a-CaMgSi2O6, reaction Ca-O + HF → Ca-F + H-O of one molecule with one Ca-O bond, at one 2.45 Å bond picked for a low product, with the attacked Ca bonded to 5 O, and the leaving O to 1 Si, 1 Mg and 1 Ca at angles of 98° and 137° to the bond, before the molecule comes
functional: r2SCAN+rVV10
remark: a learned potential made the glass
atoms-in-molecules (AIM) charge on the Ca undergoing attack: 1.66 e
leaving O Bader charge: -1.62 e